At the GGA-PBEsol level, BaAu2Sn2 [No. 139] (same cell size and shape as BaAu2Ga2) (remark: without LO-TO splitting) shows a maximum zone-center phonon frequency (no LO-TO splitting) of 191 cm-1. According to Stillinger-Weber (force field), ordered Zn0.2Hg0.8S0.2Se0.8 [No. 44] has a lowest optical phonon frequency at Γ (imaginary shown as negative) of 38.53 cm-1.